First-principles data

| formula | space group | system | theory | remark | ΔE$_{sub}$ [eV] |
|---|---|---|---|---|---|
| InSeO3F | P2_1/m, no. 11 | phosphorus substituting for oxygen (2-fold site), on 1 of 12 sublattice sites | HSE06 hybrid DFT | - | 4.68 |
| ordered SnS$_{0.5}$SeTe$_{0.5}$ | C2/m | Cl$_\text{Te}$ defect, 1 out of 4 | WC | doubtful: it includes the strain energy of another functional's geometry | -1.46 |
| Zr$_3$S$_3$Se$_2$Te | P3m1 | Ta$_\text{Zr}$ defect (next to 6 S), 1 out of 12 | TM | doubtful: it includes the strain energy of another functional's geometry | 2.23 |
| TiCu$_2$Al intermetallic | Fm$\bar{3}$m | In$_\text{Al}$ defect, 1 out of 8 | HSE06 hybrid DFT | doubtful: it includes the strain energy of another functional's geometry | 0.64 |